DFT results

With PBEsol, we obtain for Si: silicon with 3 As added and 2 Si removed, in charge state +2, structure 1d38f5 an energy from the start of -0.42 eV.
Calculations on HfO2: monoclinic HfO2 with 1 F, 3 O and 1 Si added, and 1 Hf removed, in charge state −1, structure a2db5b with PBEsol yield an energy from the start of -1.61 eV.